Computed values

Calculations on the (021) surface of SmNiB4 in Cmmm (no spin) with r2SCAN yield a work function of 3.82 eV.

With r2SCAN, we obtain for the (311) surface of NaB12 in Fm-3m a work function of 4.28 eV.

With r2SCAN, we obtain for a (100)-oriented FeNiSi<sub>2</sub> surface in P2<sub>1</sub> a work function of 4.72 eV.

Calculations on a (001)-oriented ZrCu surface in P4/nmm with r2SCAN yield a work function of 4.47 eV.

Calculations on a (210)-oriented Co<sub>2</sub>NiB surface in Pnma with r2SCAN yield a work function of 4.60 eV.

Calculations on a (001)-oriented Mn<sub>2</sub>Fe<sub>2</sub>AsSe<sub>2</sub> surface in P2<sub>1</sub>/m with r2SCAN yield a work function of 4.06 eV.

With r2SCAN, we obtain for a (310)-oriented Sr<sub>3</sub>In<sub>4</sub>Ga<sub>2</sub>As<sub>6</sub> surface in C2/c a work function of 3.40 eV.

With r2SCAN, we obtain for a (211)-oriented AgZnIn<sub>4</sub> surface in P4/nbm a work function of 3.87 eV.

With r2SCAN, we obtain for a (10-14)-oriented DyGaSn surface in P6<sub>3</sub>/mmc a work function of 3.95 eV.

Calculations on a (113)-oriented ordered ScGa<sub>0.5</sub>Al<sub>2.5</sub> surface in P4/mmm with r²SCAN+rVV10 yield a work function of 4.13 eV.

With PBEsol, we obtain for the (10-11) surface of TiMo2C2 in P-3m1 a work function of 3.93 eV.

Calculations on a (116)-oriented Pd<sub>4</sub>ZnAl<sub>3</sub> surface in I4/mmm with r2SCAN yield a work function of 4.59 eV.